Task: estimate the DFT (r2SCAN) result for tetragonal Ga3Pd12Ta [P4/mmm].
Answer: interband part of Im ε(ω) at a photon energy of 0.5 eV 48, interband part of Im ε(ω) at a photon energy of 0.75 eV 37, interband part of Im ε(ω) at a photon energy of 1 eV 27, interband part of Im ε(ω) at a photon energy of 1.25 eV 30, interband part of Im ε(ω) at a photon energy of 1.5 eV 38 and interband part of Im ε(ω) at a photon energy of 2 eV 39

Task: estimate the DFT (r2SCAN) result for tetragonal AlGaSc2C [P4/mmm].
Answer: interband part of Im ε(ω) at a photon energy of 0.5 eV 27, interband part of Im ε(ω) at a photon energy of 0.75 eV 32, interband part of Im ε(ω) at a photon energy of 1 eV 43, interband part of Im ε(ω) at a photon energy of 1.25 eV 33, interband part of Im ε(ω) at a photon energy of 1.5 eV 24 and interband part of Im ε(ω) at a photon energy of 2 eV 21

Q: What does DFT (r2SCAN) give for orthorhombic BiPd4Se [Imma]?
A: The interband part of Im ε(ω) at a photon energy of 0.5 eV is 69, the interband part of Im ε(ω) at a photon energy of 0.75 eV is 56, the interband part of Im ε(ω) at a photon energy of 1 eV is 36, the interband part of Im ε(ω) at a photon energy of 1.25 eV is 26, the interband part of Im ε(ω) at a photon energy of 1.5 eV is 24 and the interband part of Im ε(ω) at a photon energy of 2 eV is 18.

Q: What does DFT (r2SCAN) give for TaNi2 [I4/mmm]?
A: The interband part of Im ε(ω) at a photon energy of 3 eV is 37 and the interband part of Im ε(ω) at a photon energy of 5 eV is 13.

Task: estimate the r2SCAN+rVV10 result for trigonal In2Pt3PdTe6 [P-3m1].
Answer: interband part of Im ε(ω) at a photon energy of 0.5 eV 56, interband part of Im ε(ω) at a photon energy of 0.75 eV 46, interband part of Im ε(ω) at a photon energy of 1 eV 29, interband part of Im ε(ω) at a photon energy of 1.25 eV 25, interband part of Im ε(ω) at a photon energy of 1.5 eV 27 and interband part of Im ε(ω) at a photon energy of 2 eV 24

Task: estimate the DFT (r2SCAN) result for MgPd2Zn2Ga2 [R-3m].
Answer: interband part of Im ε(ω) at a photon energy of 3 eV 13 and interband part of Im ε(ω) at a photon energy of 5 eV 5.2

Task: estimate the DFT (r2SCAN) result for monoclinic BiPtMg3 [P21/m].
Answer: interband part of Im ε(ω) at a photon energy of 3 eV 17 and interband part of Im ε(ω) at a photon energy of 5 eV 5.5

Task: estimate the DFT (r2SCAN) result for tetragonal Rh7HfAs2 [I4/mmm].
Answer: interband part of Im ε(ω) at a photon energy of 3 eV 15 and interband part of Im ε(ω) at a photon energy of 5 eV 12

Task: estimate the DFT (r2SCAN) result for Dy4RhIn [F-43m].
Answer: interband part of Im ε(ω) at a photon energy of 0.5 eV 80, interband part of Im ε(ω) at a photon energy of 0.75 eV 49, interband part of Im ε(ω) at a photon energy of 1 eV 40, interband part of Im ε(ω) at a photon energy of 1.25 eV 34, interband part of Im ε(ω) at a photon energy of 1.5 eV 22 and interband part of Im ε(ω) at a photon energy of 2 eV 15

Q: What does DFT (r2SCAN) give for hexagonal Pt3Ni3Mo [P63/m]?
A: The interband part of Im ε(ω) at a photon energy of 0.5 eV is 115, the interband part of Im ε(ω) at a photon energy of 0.75 eV is 112, the interband part of Im ε(ω) at a photon energy of 1 eV is 77, the interband part of Im ε(ω) at a photon energy of 1.25 eV is 62, the interband part of Im ε(ω) at a photon energy of 1.5 eV is 48 and the interband part of Im ε(ω) at a photon energy of 2 eV is 37.

Q: What does DFT (r2SCAN) give for tetragonal Ga2Cu2La [I4/mmm]?
A: The interband part of Im ε(ω) at a photon energy of 3 eV is 9.7 and the interband part of Im ε(ω) at a photon energy of 5 eV is 9.6.

Q: What does DFT (r2SCAN) give for cubic Ga2Ca6N [Fm-3m]?
A: The interband part of Im ε(ω) at a photon energy of 3 eV is 9.6 and the interband part of Im ε(ω) at a photon energy of 5 eV is 4.7.

Task: estimate the DFT (r2SCAN) result for orthorhombic Ga2ZnNi5 [Cmmm].
Answer: interband part of Im ε(ω) at a photon energy of 3 eV 9.1 and interband part of Im ε(ω) at a photon energy of 5 eV 10

Task: estimate the DFT (r2SCAN) result for tetragonal PtIr4Sc5 [P4/mmm].
Answer: interband part of Im ε(ω) at a photon energy of 0.5 eV 67, interband part of Im ε(ω) at a photon energy of 0.75 eV 66, interband part of Im ε(ω) at a photon energy of 1 eV 49, interband part of Im ε(ω) at a photon energy of 1.25 eV 36, interband part of Im ε(ω) at a photon energy of 1.5 eV 21 and interband part of Im ε(ω) at a photon energy of 2 eV 10

Q: What does DFT (r2SCAN) give for HfZrMnIr [F-43m]?
A: The interband part of Im ε(ω) at a photon energy of 3 eV is 25 and the interband part of Im ε(ω) at a photon energy of 5 eV is 11.

Q: What does DFT (r2SCAN) give for Pt4Cu3Ga2 [C2/m]?
A: The interband part of Im ε(ω) at a photon energy of 3 eV is 9.3 and the interband part of Im ε(ω) at a photon energy of 5 eV is 6.9.

Q: What does DFT (r2SCAN) give for monoclinic Sn5Ni2La4 [C2/m]?
A: The interband part of Im ε(ω) at a photon energy of 0.5 eV is 34, the interband part of Im ε(ω) at a photon energy of 0.75 eV is 26, the interband part of Im ε(ω) at a photon energy of 1 eV is 25, the interband part of Im ε(ω) at a photon energy of 1.25 eV is 22, the interband part of Im ε(ω) at a photon energy of 1.5 eV is 23 and the interband part of Im ε(ω) at a photon energy of 2 eV is 18.

Task: estimate the DFT (r2SCAN) result for orthorhombic SnRh4Sb [Cmcm].
Answer: interband part of Im ε(ω) at a photon energy of 3 eV 13 and interband part of Im ε(ω) at a photon energy of 5 eV 7.7

Q: What does DFT (r2SCAN) give for tetragonal Pt2Mg4Ca [P42/mnm]?
A: The interband part of Im ε(ω) at a photon energy of 0.5 eV is 40, the interband part of Im ε(ω) at a photon energy of 0.75 eV is 24, the interband part of Im ε(ω) at a photon energy of 1 eV is 45, the interband part of Im ε(ω) at a photon energy of 1.25 eV is 36, the interband part of Im ε(ω) at a photon energy of 1.5 eV is 21 and the interband part of Im ε(ω) at a photon energy of 2 eV is 15.

Task: estimate the DFT (r2SCAN) result for YScZr2N4 [Imma].
Answer: interband part of Im ε(ω) at a photon energy of 0.5 eV 11, interband part of Im ε(ω) at a photon energy of 0.75 eV 4.5, interband part of Im ε(ω) at a photon energy of 1 eV 3.1, interband part of Im ε(ω) at a photon energy of 1.25 eV 1.8, interband part of Im ε(ω) at a photon energy of 1.5 eV 1.1 and interband part of Im ε(ω) at a photon energy of 2 eV 0.50

Task: estimate the DFT (r2SCAN) result for orthorhombic Pt3Pd3Zr2 [Pmmm].
Answer: interband part of Im ε(ω) at a photon energy of 3 eV 25 and interband part of Im ε(ω) at a photon energy of 5 eV 9.3

Q: What does DFT (r2SCAN) give for monoclinic Pd6B [C2/c]?
A: The interband part of Im ε(ω) at a photon energy of 0.5 eV is 49, the interband part of Im ε(ω) at a photon energy of 0.75 eV is 46, the interband part of Im ε(ω) at a photon energy of 1 eV is 35, the interband part of Im ε(ω) at a photon energy of 1.25 eV is 28, the interband part of Im ε(ω) at a photon energy of 1.5 eV is 23 and the interband part of Im ε(ω) at a photon energy of 2 eV is 18.

Task: estimate the DFT (r2SCAN) result for tetragonal Ir5MoV4 [P4/mmm].
Answer: interband part of Im ε(ω) at a photon energy of 3 eV 28 and interband part of Im ε(ω) at a photon energy of 5 eV 12

Task: estimate the r2SCAN+rVV10 result for trigonal Sb3Te2S [P-3m1].
Answer: interband part of Im ε(ω) at a photon energy of 0.5 eV 11, interband part of Im ε(ω) at a photon energy of 0.75 eV 12, interband part of Im ε(ω) at a photon energy of 1 eV 14, interband part of Im ε(ω) at a photon energy of 1.25 eV 17, interband part of Im ε(ω) at a photon energy of 1.5 eV 22 and interband part of Im ε(ω) at a photon energy of 2 eV 38

Q: What does DFT (r2SCAN) give for orthorhombic Ga9Pt2Tb3 [Immm]?
A: The interband part of Im ε(ω) at a photon energy of 3 eV is 18 and the interband part of Im ε(ω) at a photon energy of 5 eV is 9.3.

Task: estimate the r2SCAN+rVV10 result for orthorhombic AlY4Se2 [Cmcm].
Answer: interband part of Im ε(ω) at a photon energy of 3 eV 6.5 and interband part of Im ε(ω) at a photon energy of 5 eV 6.0

Task: estimate the DFT (r2SCAN) result for tetragonal AlIr4La2Ge3 [P-4m2].
Answer: interband part of Im ε(ω) at a photon energy of 0.5 eV 34, interband part of Im ε(ω) at a photon energy of 0.75 eV 43, interband part of Im ε(ω) at a photon energy of 1 eV 30, interband part of Im ε(ω) at a photon energy of 1.25 eV 25, interband part of Im ε(ω) at a photon energy of 1.5 eV 21 and interband part of Im ε(ω) at a photon energy of 2 eV 14

Q: What does DFT (r2SCAN) give for tetragonal Mn3V2Nb [P4/mmm]?
A: The interband part of Im ε(ω) at a photon energy of 0.5 eV is 67, the interband part of Im ε(ω) at a photon energy of 0.75 eV is 53, the interband part of Im ε(ω) at a photon energy of 1 eV is 37, the interband part of Im ε(ω) at a photon energy of 1.25 eV is 35, the interband part of Im ε(ω) at a photon energy of 1.5 eV is 37 and the interband part of Im ε(ω) at a photon energy of 2 eV is 30.

Q: What does DFT (r2SCAN) give for monoclinic IrY6Se3S2 [C2/m]?
A: The interband part of Im ε(ω) at a photon energy of 0.5 eV is 59, the interband part of Im ε(ω) at a photon energy of 0.75 eV is 33, the interband part of Im ε(ω) at a photon energy of 1 eV is 23, the interband part of Im ε(ω) at a photon energy of 1.25 eV is 13, the interband part of Im ε(ω) at a photon energy of 1.5 eV is 6.9 and the interband part of Im ε(ω) at a photon energy of 2 eV is 5.0.

Q: What does DFT (r2SCAN) give for orthorhombic AlPd2Ca [Pmmn]?
A: The interband part of Im ε(ω) at a photon energy of 0.5 eV is 62, the interband part of Im ε(ω) at a photon energy of 0.75 eV is 58, the interband part of Im ε(ω) at a photon energy of 1 eV is 30, the interband part of Im ε(ω) at a photon energy of 1.25 eV is 21, the interband part of Im ε(ω) at a photon energy of 1.5 eV is 19 and the interband part of Im ε(ω) at a photon energy of 2 eV is 9.1.

Task: estimate the r2SCAN+rVV10 result for tetragonal BiSr4As2 [I-42d].
Answer: interband part of Im ε(ω) at a photon energy of 3 eV 10 and interband part of Im ε(ω) at a photon energy of 5 eV 9.0

Q: What does DFT (r2SCAN) give for tetragonal PtNi3Y2P4 [P-4m2]?
A: The interband part of Im ε(ω) at a photon energy of 3 eV is 12 and the interband part of Im ε(ω) at a photon energy of 5 eV is 8.6.